| compound | symmetry | system | method | remark | result |
|---|---|---|---|---|---|
| Hf₆CN₃ | #6 | under biaxial strain of +1.5% in the (100) plane | DFT (r2SCAN) | - | lattice parameter a 5.546 Å; unit cell dimension b 3.270 Å; unit-cell parameter c 8.119 Å; mass density 13.06 g cm⁻³; average nearest-neighbour interatomic distance 2.259 Å; shortest Hf–X distance (X in the first shell) 2.252 Å |
| Co₂Ni₃Cu₃ | #99 | biaxially strained by +2% in the (110) plane, cell otherwise fixed | DFT (PBEsol) | - | average nearest-neighbour interatomic distance 2.461 Å; shortest Ni–X distance (X in the first shell) 2.449 Å; longest Ni bond length in the first coordination shell 2.546 Å |
| Ti₃VC₄ | #221 | - | SevenNet-0 (machine-learned potential) | without LO-TO splitting | top zone-centre optical mode 606 cm^-1 |
| InAlSe₃ | #194 | - | PET-OMAD-S (machine-learned potential) | - | bulk elastic modulus 66 GPa |
| GeHf₂O₆ | #21 | - | GW (G0W0@PBEsol) | - | calculated Eg (direct) 6.585 eV |
| SnGeSe2 | P4/mmm | - | DFT (PBEsol) | - | lattice parameter a 4.076 Å; unit-cell parameter c 5.765 Å; mass density 6.055 g cm⁻³; average nearest-neighbour interatomic distance 2.882 Å |
| Ga3AlN2As2 | Cmm2 | - | PET-MAD-S 1.6 (machine-learned potential) | - | V/N 16.3 Å³ per atom |
| MgCd₃ZnTe₅ | #8 | - | DFT (PBEsol) | - | me* 0.09 m0 |
| IrNiSi₄ | #12 | - | PET-OMat-S (machine-learned potential) | - | formation energy from the elements -0.44 eV per atom |
| ZrRuN2 | R-3m | - | DFT-LDA | - | calculated band gap Eg 0.30 eV |
| AsAl₃B₄N₈ | #25 | - | PBE+D3(BJ) | - | V/N 10.7 Å³ per atom |
| MoSeTe | - | sheet, -0.75% uniaxial strain in its plane, at right angles to a shortest lattice vector | DFT (PBEsol) | - | harmonic mean of the directional hole effective masses 0.831 m0 |